DFT results

Task: estimate the harmonic transition-state theory on r2SCAN+rVV10//rev-vdW-DF2 result for the reaction Si3H8* → SiH3SiH2* + SiH3* on Ni/Si-terminated NiSi(111) precovered with 1.9 (Cp) per nm² (1.54 nm² cell) (remark: the same calculation in rev-vdW-DF2 missed its lab check on clean surfaces' barriers).
Answer: 200 °C forward rate constant, log10(k/s⁻¹) 4.7, 300 °C forward rate constant, log10(k/s⁻¹) 5.8, 400 °C forward rate constant, log10(k/s⁻¹) 6.6, log10 of the reverse rate constant in s⁻¹ at 300 °C, per site at unit coverages -8.6 and log10 γ (reaction probability per gas-phase collision with the surface, no blocking by the layer, 300 °C) -6.1

Q: What does harmonic transition-state theory on RPBE//rev-vdW-DF2 give for the reaction Ru(cyclo[C(CH2CH2)CHCHCHCH])(dmpd)* → Ru(dmpd)* + cyclo[C(CH2CH2)CHCHCHCH]* on Ru(10-11) (dmpd: 2,4-dimethylpentadienyl) (remark: an adsorbate's ring lies on the surface, and has nearly left its metal)?
A: The 200 °C forward rate constant, log10(k/s⁻¹) is 9.8, the 300 °C forward rate constant, log10(k/s⁻¹) is 10.3 and the 400 °C forward rate constant, log10(k/s⁻¹) is 10.7.

Task: estimate the harmonic transition-state theory on RPBE//rev-vdW-DF2 result for the elementary step CHCHCCHO* + * → CHCHCCO* + H* on Rh(100).
Answer: 200 °C forward rate constant, log10(k/s⁻¹) 9.3, 300 °C forward rate constant, log10(k/s⁻¹) 10.0, 400 °C forward rate constant, log10(k/s⁻¹) 10.6 and log10 of the reverse rate constant in s⁻¹ at 300 °C, per site at unit coverages 7.5

Q: What does harmonic transition-state theory on rev-vdW-DF2 give for dissociation of adsorbed cyclo[CH(SiH3)CHCHCHCH] into adsorbed Cp and adsorbed SiH3 on Mo/Si-terminated tetragonal MoSi2(110) (remark: this method missed its lab check on barriers; the barrier may be far too high, as the path may not begin at the reactant's lowest pose)?
A: The 200 °C forward rate constant, log10(k/s⁻¹) is 2.7, the 300 °C forward rate constant, log10(k/s⁻¹) is 4.6, the 400 °C forward rate constant, log10(k/s⁻¹) is 6.0, the log10 of the reverse rate constant in s⁻¹ at 300 °C, per site at unit coverages is 6.7 and the log10 of the reactive sticking coefficient at 300 °C is 0.0.

Q: What does harmonic transition-state theory on RPBE//rev-vdW-DF2 give for CH2C(CH2)N* → CH2C(CH)N* + H* on η2-CuAl(001) (Al/Cu-terminated, axis convention b < c < a)?
A: The 200 °C forward rate constant, log10(k/s⁻¹) is -7.7, the 300 °C forward rate constant, log10(k/s⁻¹) is -4.1 and the 400 °C forward rate constant, log10(k/s⁻¹) is -1.5.

Q: What does harmonic transition-state theory on r2SCAN+rVV10//rev-vdW-DF2 give for SiH2I2* → SiHI2* + H* on Si-terminated C54-TiSi2(111) with 15.4 F/nm² preadsorbed (supercell area of 1.36 nm²) (remark: the same calculation in rev-vdW-DF2 missed its lab check on clean surfaces' barriers; the surface itself rearranges; the layer rearranges into a lower form than its reference; the layer has a lower arrangement that the search missed; counts from the reactant's rearranged layer; the top may be too high, as its layer is in a higher form than the reactant's; may include a further rebuilding of the surface)?
A: The 200 °C forward rate constant, log10(k/s⁻¹) is 0.0, the 300 °C forward rate constant, log10(k/s⁻¹) is 2.3 and the 400 °C forward rate constant, log10(k/s⁻¹) is 3.9.

Q: What does harmonic transition-state theory on RPBE//rev-vdW-DF2 give for CH3C(C)NH2(a) → CH2C(C)NH2(a) + H(a) on CoSi2(110)-Co/Si (remark: the barrier may be too low, as DFT didn't follow the whole path)?
A: The 200 °C forward rate constant, log10(k/s⁻¹) is -2.4, the 300 °C forward rate constant, log10(k/s⁻¹) is -0.1, the 400 °C forward rate constant, log10(k/s⁻¹) is 1.6 and the log10 of the reverse rate constant in s⁻¹ at 300 °C, per site at unit coverages is 10.4.

Task: estimate the harmonic transition-state theory on r2SCAN+rVV10//rev-vdW-DF2 result for the reaction Ni(CH2CHCH2)(Cp)* + H* → Ni(CH2CHCH2)* + CpH* on Al/Ni-terminated NiAl(110) precovered with 10.7 H per nm² (supercell area of 0.94 nm²) (remark: the same calculation in rev-vdW-DF2 missed its lab check on clean surfaces' barriers; the layer rearranges into a higher form than its reference, and a lower one may exist; the path may rise further; only an estimate, as no saddle converged; may be too fast, as any rise to the separated fragments isn't counted).
Answer: log10(kf/s⁻¹) at 200 °C, per site at unit coverages -1.6, log10(kf/s⁻¹) at 300 °C, per site at unit coverages 0.8 and log10(kf/s⁻¹) at 400 °C, per site at unit coverages 2.5

Task: estimate the harmonic transition-state theory on r2SCAN+rVV10//rev-vdW-DF2 result for dissociation of adsorbed cyclo[CH2CH2CH2CHCH] into cyclo[CH2CH2CHCHCH]* and H* on Pt(111) (remark: the same calculation in rev-vdW-DF2 missed its lab check on barriers).
Answer: 200 °C forward rate constant, log10(k/s⁻¹) 7.0, 300 °C forward rate constant, log10(k/s⁻¹) 8.1, 400 °C forward rate constant, log10(k/s⁻¹) 8.9, log10 of the reverse rate constant in s⁻¹ at 300 °C, per site at unit coverages 4.3 and log10 of the reactive sticking coefficient at 300 °C 0.0

Q: What does harmonic transition-state theory on r2SCAN+rVV10//rev-vdW-DF2 give for the elementary step C2H4* + * → CH2CH* + H* on Ir(100) (remark: the same calculation in rev-vdW-DF2 missed its lab check on barriers)?
A: The 200 °C forward rate constant, log10(k/s⁻¹) is 12.3, the 300 °C forward rate constant, log10(k/s⁻¹) is 12.3, the 400 °C forward rate constant, log10(k/s⁻¹) is 12.3, the log10 of the reverse rate constant in s⁻¹ at 300 °C, per site at unit coverages is 5.9 and the log10 of the reactive sticking coefficient at 300 °C is 0.0.

Q: What does harmonic transition-state theory on optB88-vdW//rev-vdW-DF2 give for the reaction Ta(Cp)* → Ta(cyclo[CCHCHCHCH])* + H* on Si-terminated TaSi2(10-12) precovered with 11.8 Si per nm² (supercell area of 1.53 nm²) (remark: the same calculation in rev-vdW-DF2 missed its lab check on clean surfaces' barriers)?
A: The 200 °C forward rate constant, log10(k/s⁻¹) is -8.0, the 300 °C forward rate constant, log10(k/s⁻¹) is -4.3, the 400 °C forward rate constant, log10(k/s⁻¹) is -1.7 and the log10 of the reverse rate constant in s⁻¹ at 300 °C, per site at unit coverages is -2.6.

Q: What does harmonic transition-state theory on RPBE//rev-vdW-DF2 give for the Langmuir–Hinshelwood step MoO2F2* + Al* → MoO2F* + AlF* on the (110) surface of Mo precovered with 14.3 Al per nm² (supercell area of 1.12 nm²) (remark: an adsorbed state may be short-lived; it may split as it lands; the path may rise further; only an estimate, as no saddle converged; may be too fast, as any rise to the separated fragments isn't counted; further bonds break past the saddle)?
A: The log10(kf/s⁻¹) at 200 °C, per site at unit coverages is 8.6, the log10(kf/s⁻¹) at 300 °C, per site at unit coverages is 9.5 and the log10(kf/s⁻¹) at 400 °C, per site at unit coverages is 10.1.

Q: What does harmonic transition-state theory on RPBE//rev-vdW-DF2 give for cleavage of W(CH3)6* into W(CH2)(CH3)5* + H* on a tetragonal WSi2(112) slab terminated by Si and pre-covered by 3.2 N(CH3)2 per nm² (supercell area of 1.24 nm²) (remark: may be too fast, as any rise to the separated fragments isn't counted; the reactant is unbound in this method, so this means little)?
A: The 200 °C forward rate constant, log10(k/s⁻¹) is -1.7, the 300 °C forward rate constant, log10(k/s⁻¹) is 0.8 and the 400 °C forward rate constant, log10(k/s⁻¹) is 2.6.

Task: estimate the harmonic transition-state theory on r2SCAN+rVV10//rev-vdW-DF2 result for the reaction CH3CCHCCH3* → CH3CCHCCH2* + H* on Al/Cu-terminated θ-CuAl2(101) (remark: the same calculation in rev-vdW-DF2 missed its lab check on barriers; the surface itself rearranges).
Answer: 200 °C forward rate constant, log10(k/s⁻¹) 5.1, 300 °C forward rate constant, log10(k/s⁻¹) 6.5 and 400 °C forward rate constant, log10(k/s⁻¹) 7.5

Q: What does harmonic transition-state theory on rev-vdW-DF2 give for the reaction Ta(NH2)Cp2* → TaCp2(NH)* + H* on N-terminated ε-TaN(10-11) (remark: this method missed its lab check on barriers)?
A: The 200 °C forward rate constant, log10(k/s⁻¹) is 2.9, the 300 °C forward rate constant, log10(k/s⁻¹) is 4.8, the 400 °C forward rate constant, log10(k/s⁻¹) is 6.2 and the log10 of the reverse rate constant in s⁻¹ at 300 °C, per site at unit coverages is -8.0.

Task: estimate the harmonic transition-state theory on r2SCAN+rVV10//rev-vdW-DF2 result for the reaction Ru(EtCp)2* → Ru(cyclo[C(CHCH3)CHCHCHCH])(EtCp)* + H* on Al-terminated RuAl(100) precovered with 1.2 (EtCp) per nm² (1.61 nm² cell) (remark: the same calculation in rev-vdW-DF2 missed its lab check on clean surfaces' barriers; the layer rearranges into a higher form than its reference, and a lower one may exist; the search may have missed a lower arrangement of the layer; may be too fast, as any rise to the separated fragments isn't counted).
Answer: 200 °C forward rate constant, log10(k/s⁻¹) -4.4, 300 °C forward rate constant, log10(k/s⁻¹) -1.5, 400 °C forward rate constant, log10(k/s⁻¹) 0.6 and log10 γ (reaction probability per gas-phase collision with the surface, no blocking by the layer, 300 °C) -13.4

Q: What does harmonic transition-state theory on RPBE//rev-vdW-DF2 give for CH3N(CH)CH2* → CH3NCH2* + CH* on Al-terminated Ni2Al3(10-11)?
A: The 200 °C forward rate constant, log10(k/s⁻¹) is 4.6, the 300 °C forward rate constant, log10(k/s⁻¹) is 6.2, the 400 °C forward rate constant, log10(k/s⁻¹) is 7.4 and the log10 of the reverse rate constant in s⁻¹ at 300 °C, per site at unit coverages is -8.5.

Task: estimate the harmonic transition-state theory on optB88-vdW//rev-vdW-DF2 result for the reaction Hf(N(CH3)2)3(NH3)* → Hf(N(CH3)2)2(NH3)* + N(CH3)2* on Hf/N-terminated HfN(100) (remark: the same calculation in rev-vdW-DF2 missed its lab check on barriers).
Answer: 200 °C forward rate constant, log10(k/s⁻¹) 7.9, 300 °C forward rate constant, log10(k/s⁻¹) 9.0, 400 °C forward rate constant, log10(k/s⁻¹) 9.8 and log10 of the reverse rate constant in s⁻¹ at 300 °C, per site at unit coverages 2.7

Q: What does harmonic transition-state theory on r2SCAN+rVV10//rev-vdW-DF2 give for Al(C5H5)Cl2* → AlCl2* + C5H5* over Al/Rh-terminated RhAl(110) (remark: the same calculation in rev-vdW-DF2 missed its lab check on barriers; an adsorbate's ring lies on the surface, and has nearly left its metal)?
A: The 200 °C forward rate constant, log10(k/s⁻¹) is 8.9, the 300 °C forward rate constant, log10(k/s⁻¹) is 9.7 and the 400 °C forward rate constant, log10(k/s⁻¹) is 10.2.